First-principles data

OFR2 predicts that Sr2YScNi4Zn2 (C222, No. 21) has an average DOS within approximately ±0.2 eV of the Fermi level of 0.665 states/eV per atom.
PBEsol predicts that Ti3Ag2Ga (P4/mmm) has a volume of 15.9 Å³/atom.
HSE06 predicts that YInGe2O7 (C2, No. 5) (remark: doubtful: it includes the strain energy of another functional's geometry) has an In2Ge2O7–Y2Ge2O7 mixing energy (C2/m endmembers as reference) of 0.832 meV atom⁻¹.
PBEsol+SOC predicts that MoRu3Al2 (P4/mmm, No. 123) has an average DOS within approximately ±0.2 eV of the Fermi level of 0.655 states/eV per atom.
r²SCAN+D4 gives Ba2La4S7O (R3m) a conduction-band effective mass of 0.71 m0.
LDA predicts that ReRh2 (Immm) has a computed band-gap energy of 0.00 eV.
PBEsol gives ordered Sr0.5Ca0.5PbTe0.5Se1.5 (Pm, No. 6) a B0 of 48 GPa.
AM05 predicts that Sr4ZnTl (P4/mmm, No. 123) has a formation energy of -0.21 eV atom⁻¹.
PBEsol gives HfZrCGe (P-6m2, No. 187) a formation energy of -0.90 eV atom⁻¹.
HSE06 gives ordered In0.75Al0.25Sb0.25P0.75 (Pmm2, No. 25) (with the lattice vectors of In3AlAsP3) a computed smallest direct gap of 1.413 eV.
mBEEF predicts that HfW2AlN4 (P3m1, No. 156) (with the lattice vectors of NbW2AlN4) has an average DOS within approximately ±0.2 eV of the Fermi level of 0.536 states/eV per atom.
optB86b-vdW predicts that ordered Cs0.5Rb0.5PbBr3 (Pmn2_1, No. 31) (remark: doubtful: it includes the strain energy of another functional's geometry) has a CsPbBr3–RbPbBr3 mixing energy (Pnma endmembers as reference) of -0.011 meV atom⁻¹.
SCAN+rVV10 predicts that TaNi3 (Fmmm, No. 69) has an average DOS within approximately ±0.4 eV of the Fermi level of 0.412 states/eV per atom.
PBEsol predicts that ordered Hg0.5Mg0.5Se0.75Te0.25 (P-4m2, No. 115) (under biaxial strain of +1.6% in the (100) plane) (remark: doubtful: differences from other cells or methods may come from unequal k-meshes, smearings or other settings) has a lowest q = 0 optical phonon frequency ν_opt (minus sign if imaginary) of 18.39 cm-1.
r²SCAN gives Zr3Au (P4/mmm, No. 123) an average DOS within approximately ±0.2 eV of the Fermi level of 0.731 states/eV per atom, a mean Fermi speed of 3.037 10⁵ m/s, a polycrystalline shear modulus in the Voigt-Reuss-Hill approximation of 45.41 GPa, a Hill Young's modulus EH of 120.3 GPa, a C11 of 183.2 GPa and a C12 of 59.14 GPa.
r²SCAN predicts that Li3BrICl (Cc) (+1.5% biaxial strain in the (100) plane, other dimensions held) has an elastic strain energy of 1.698 meV atom⁻¹ and a half-trace of the in-plane stress tensor (compression negative) of 0.678 GPa.